O1 Pb2 Zr6 in P-3m1; r2SCAN (remark: doubtful: it includes the strain energy of another functional's geometry); ΔEf -0.84 eV atom⁻¹
Ge1 Hf1 Ni1 in P21/m; PBEsol; ΔEf -0.81 eV atom⁻¹